Crystal; Symmetry; System; Functional; Remark; Result
4H-silicon carbide; P63mc; complex formed by Al at the Si position and Sc at the Si position, 4H polytype, charge -1, spin 1/2, on the hexagonal site of Si and the quasi-cubic site of Si, about Cs symmetry, nucleus: Al with 4 C at 1.95 to 1.99 Å, part of the defect, 1.99 Å from the atom with the most spin; PBEsol on HSE06 geometries; -; "e²qQ/h of ²⁷Al 5.15 MHz; integrated spin magnetization in the atom's Voronoi volume 0.011 electrons"
hydrogen interstitial in low-density a-InGaZnO4 with a density of 5.24 g cm⁻³; -; 168-atom sample no. 6; HSE06 (relaxed in HSE06) + transition-state theory with r2SCAN prefactors; "a learned potential made the glass; the activation energy is too high, to judge by measurements"; log₁₀(D / cm² s⁻¹) at 100 °C for E_F = E_CBM, including trapping at q = -1 -20.5
zero-bias junction of FE Hf0.5Zr0.5O2(001) (Pca2_1) with Ti-terminated TiN(111) on both sides; -; 8 cation planes thick, ordered alloy, rock-salt TiN strained to fit the film, abrupt single-domain model, polarization counted from cubic fluorite, with Al in place of the metal of the electrode's first plane at its top interface, polarized toward the top interface, planes counted from the interface that the polarization points away from; r2SCAN+rVV10; "not checked against measurements; the film became distorted at an interface"; "layer-projected DOS at the Fermi energy, cation layer 7 0.077 per eV per cation; layer-projected DOS at the Fermi energy, cation layer 8 0.17 per eV per cation"
elementary step N2O* → N2* + O* on Mo(110) precovered with 2.3 cyclopentadienyl groups per nm²; -; 1.75 nm² cell; rev-vdW-DF2; this method missed its lab check on clean surfaces' barriers; "reverse activation barrier from the separately adsorbed products 2.96 eV; TS energy vs. gas-phase reactant -3.23 eV"
zinc oxide; -; Tc at the Zn position, charge +3, spin 1, about C3v symmetry, nucleus: Zn with 4 O at 1.90 to 2.24 Å, 3.11 Å from the atom with the most spin, mean of 3 alike; PBEsol on HSE06 geometries; -; "⁶⁷Zn quadrupolar coupling constant C_Q 44.4 MHz; integrated spin magnetization in the atom's Voronoi volume 0.013 electrons"
a-Ga-Zn-O (cation ratio Ga:Zn = 2:1); -; "Zn atom (with a share of the trapped electrons; neighbours O at 2.06, 2.09 and 2.10 Å; nearest metal Ga at 2.41 Å; 1.31 Å from the defect) at an O vacancy (charge 0; the missing O was bonded to 2 Ga and 1 Zn; nearest metals Zn at 1.3 Å, Ga at 1.6 Å, Ga at 2.8 Å, Ga at 3.2 Å and Ga at 3.5 Å)"; DFT-r2SCAN; "not checked against measurements; a learned potential made the glass; includes a lasting rearrangement of the glass; with the core hole its sign may differ"; "ΔE_B(Zn 1s, initial state) with respect to the pristine-film Zn average 1.11 eV; initial-state Zn 1s core-level binding energy shift relative to the same atom in the defect-free structure 0.68 eV"
fluorine-terminated m-HfO2(001) with a bridging F density of 7.6 nm⁻²; -; C atom (bonded to H, 2 C and Ru, and to Hf of the surface) of intact adsorbed Ru(EtCp)2, coverage 0.95 per nm²; PBEsol ΔSCF on r2SCAN+rVV10 geometries; "not checked against measurements; one of several forms of this termination; the surface is metastable, as it has a lower form"; core-level C 1s binding-energy shift (relative to C bonded to H, 2 C and Ru in gaseous Ru(EtCp)2, 1.43, 1.43 and 2.18 Å from its heavy neighbours) -0.16 eV
gaseous As(NHMe)3⁺; -; doublet, cation of: tris(methylamino)arsine; ωB97X-D3(BJ); -; zero-point vibrational energy 4.486 eV
solution-phase (water) hydrolytic cleavage of Si-H in cluster SiH2(GeH3)-H representing SiGe, under acid with H3O⁺; -; 3 further explicit waters, etchant at 1 mol/L, direct path with no adduct; ωB97M-V/SMD//B3LYP-D4; "this method missed its lab check; probably too high, as the hydronium must stay beside the bond"; "Gibbs free energy of activation ΔG‡ at 25 °C for the greatest climb from the reactants or any previously reached minimum 132.7 kJ/mol; log10 of the pseudo-first-order Eyring rate constant per bond in s⁻¹ at 25 °C and 1 mol/L etchant -10.5; base-10 logarithm of the second-order rate constant per bond in L/(mol·s) from the Eyring equation at 25 °C and infinite dilution -10.5"
sphalerite-structure Al0.75Sc0.25N:(Mg,Ti) with 8.33 at.% Mg and 8.33 at.% Ti relative to all cations; -; stress-free, one quasi-random Al28Sc12Ti4Mg4N48 cell; DFT-r2SCAN; not checked against measurements; ΔE relative to wurtzite 114.2 meV per formula unit
gas-phase formation of SiBr3Cl and BBrCl2 from SiBr4 and BCl3 via ligand exchange; -; -; ωB97X-D3(BJ); -; "reaction entropy ΔS_r (298 K, 1 bar) 22.3 J/(mol K); ΣZPE(products) − ΣZPE(reactants) -0.1 kJ/mol"
SiH2Cl2 adsorbed on the Si-terminated (112) surface of tetragonal WSi2 precovered with Si at 14.5 nm⁻²; -; 1.24 nm² cell; rev-vdW-DF2; "this method missed its lab check on clean surfaces; the surface itself rearranges; the layer rearranges into a lower form than its reference; an adsorbed state may be short-lived; the search may have missed a lower arrangement of the layer"; "adsorption energy ΔE_ads (exothermic negative) -0.59 eV; coverage-induced change in adsorption energy from the clean surface (positive if weaker) -0.20 eV"
Rh(acac)(cod) adsorbed on Rh(211) precovered with 4.5 Si per nm²; -; 1.78 nm² cell, acac: acetylacetonate, cod: 1,5-cyclooctadiene; RPBE//rev-vdW-DF2; the same calculation in rev-vdW-DF2 missed its lab check on clean surfaces; adsorption energy ΔE_ads (exothermic negative) -0.20 eV
alpha-cristobalite SiO2 (101) surface, single silanol coverage 4.9 /nm²; -; "reaction O-GaEt2* + O3 → O-GaEt(CH2CH2-OOOH)* (oxidant's insertion; following O-H* + GaEt3 → O-GaEt2* + C2H6; the grafted Ga is bonded to one O and one OH of the surface), 1.63 nm² cell"; HSE06-D3(BJ)//r2SCAN+rVV10; not checked against measurements; "E(product) − E(separated reactants) -2.27 eV; reaction energy relative to the separated reactants, product at the best site found -2.49 eV"
bare (110) surface of RuO2; -; ordered monolayer of the sulfonic acid C8H18O3S (R-SO3H → RSO3* + H*, R = octyl, H* on a surface anion), 5.1 molecules per nm², 2 per cell; r2SCAN+rVV10 on rev-vdW-DF2 geometries; "not checked against measurements; r2SCAN+rVV10's magnetism here may be an artefact; not every molecule is bonded to the surface; protons moved, so the layer isn't quite the equation's product; without spin, though the layer may be magnetic"; per-molecule reaction energy ΔE_r (from the uncoated surface and gaseous reactant, ΔE_r < 0 favorable) -2.76 eV
H2 adsorbed on Si-terminated TaSi2(10-12) precovered with 9.2 Cl per nm²; -; 1.53 nm² cell; r2SCAN+rVV10//rev-vdW-DF2; "may include a further rebuilding of the surface; the layer is metastable; a rough estimate, and no saddle"; energy required to push the molecule through the adsorbed layer, relative to the gas 0.62 eV
regular network La-O bond near the interface of a-SiO2 with an a-La2O3 overlayer; -; 0.1 Å into the amorphous SiO2 from interface 1, total charge 0, reaction: La-O + H2O → La-OH + H-O; HISS; "one path at one site in one model; the bonds that change differ from those named; not checked against measurements"; "forward barrier height 2.89 eV; E_a,rev 0.20 eV; energy difference between final and initial states, E_f − E_i 2.69 eV"
bare β-Ga2O3(010); -; "surface Ga atom (bonded to 5 O, and to O of the adsorbate; 1.6 Å below the adsorbate-free surface's top heavy atom) beside intact adsorbed HCOOH, coverage 0.73 per nm²"; PBEsol ΔSCF on r2SCAN+rVV10 geometries; "its lab check passed, but had no case like this; the surface is metastable, as it has a lower form; its calibration, in a metal, may not carry over; at best metastable, as a reacted form is lower; a bond of the surface opens"; Ga 2p3/2 binding energy (referenced to the vacuum level of the adsorbate-free surface, calibrated to one measured line) 1122.95 eV
a-In-Ga-O (cation ratio In:Ga = 1:2); -; "Ga atom (with a share of the trapped electrons; neighbours O at 1.84, 1.89 and 1.94 Å; nearest metal In at 2.74 Å; 1.8 Å from the defect) at an O vacancy (charge 0; the missing O was bonded to 2 In and 1 Ga; nearest metals In at 1.8 Å, Ga at 1.8 Å, In at 2.5 Å, Ga at 3.6 Å and Ga at 3.6 Å)"; r2SCAN ΔSCF; "not checked against measurements; a learned potential made the glass"; Ga 2p core-level shift (CLS) from the mean Ga binding energy in the pristine film -0.49 eV
reaction Ni(CH2CHCH2)(Cp)* → Ni(cyclo[CCHCHCHCH])(CH2CHCH2)* + H* on Ni/Si-terminated NiSi(010) (axes b < a < c); -; -; RPBE//rev-vdW-DF2; the barrier may be far too high, as the path may not begin at the reactant's lowest pose; "activation energy from the adsorbed reactant 0.88 eV; TS energy vs. gas-phase reactant 0.27 eV"
Al2SiO5/GaN(0001) interface with a nearby oxygen vacancy; -; 1.5 Å into the amorphous Al2SiO5 from interface 2, the N face, (000-1), of GaN against Al2SiO5, at a site bonded to 2 Al + 1 Si, Fermi level at the VBM of GaN, against O2 molecules; HISS; "one site in one model; not checked against measurements"; "formation energy (q = +1) 3.62 eV; formation energy (q = 0) 6.19 eV"
methanol vapor adsorbed on unpassivated Re(0001); -; coverage 0.95 per nm², intact; r2SCAN+rVV10; this method missed its lab check; adsorbate binding energy E_b (more negative = stronger binding) -0.89 eV
alpha-alumina; -; complex formed by Si at the Al position and Zr at the Al position, charge +1, spin 1/2, about C1 symmetry, nucleus: Si with 6 O at 1.69 to 1.91 Å, part of the defect, 3.31 Å from the atom with the most spin; DFT-HSE06; "this charge is never the stable one; the isotropic part lacks core polarization"; "Fermi-contact hyperfine coupling a for silicon-29 -71.2 MHz; anisotropic ²⁹Si hyperfine constant b (A∥ = a + 2b) -1.81 MHz"
ordered Mg0.25Zn0.75Se; P-43m; Ag at the Zn position, an ordered alloy; DD-RSH-CAM; this method missed its lab check; "highest thermodynamically stable charge state 1 e; lowest stable charge state q -1 e"